Simulation summary

PBEsol ΔSCF on r²SCAN+rVV10 geometries predicts that a surface Ru atom (bonded to 9 Ru, and to Ru of the adsorbate; level with the adsorbate-free surface's top heavy atom; one of 3 alike) beside the adsorbed product of the step RuCp2 → Ru(C5H5)* + C5H5* on adsorbate-free Ru(0001) (coverage 0.99 per nm²) (remark: its lab check passed, but had no case like this; the product may have lower forms) has a Ru 3d5/2 binding energy (referenced to the Fermi level, calibrated to one measured line) of 279.85 eV and a XPS chemical shift of Ru 3d5/2 from the substrate component of -0.14 eV.